Calculated properties

Compound	Functional	Remark	Rate per path of exchange with a surface atom (25 °C) [s⁻¹]	Rate per path of exchange with a surface atom (100 °C) [s⁻¹]	Rate per path of exchange with a surface atom (250 °C) [s⁻¹]	Rate per path of exchange with a surface atom (400 °C) [s⁻¹]
Ru monomer on Cu(100) with a quarter of the first-layer atoms replaced by Au	transition-state theory on PBEsol with r2SCAN+rVV10's prefactor	not checked against measurements; the adatom is metastable, as it's lower once it enters or rearranges the surface; the added element's arrangement is assumed; the prefactor is assumed, and may be tenfold off	1.9e+06	3.6e+07	1e+09	6.8e+09